At the r2SCAN+rVV10//rev-vdW-DF2 level, the reaction SiH2Cl2* → SiHCl2* + H* on Ni-terminated δ-Ni2Si(100) (axes b < a < c) precovered with 5.7 Cl per nm² (1.05 nm² cell) (remark: not checked against measurements; the layer rearranges into a higher form than its reference, and a lower one may exist) shows a ΔE_rxn (species adsorbed separately) of -0.25 eV.